TiHCl on the mixed nitrogen/titanium-terminated TiN (100) surface was studied in rev-vdW-DF2, where its Bader net charge Q_ads equals -0.15 e, its Δφ on adsorption at 1.07 nm² per adsorbate equals 0.45 eV and its top harmonic vibrational frequency of the adsorbed species equals 1348 1/cm.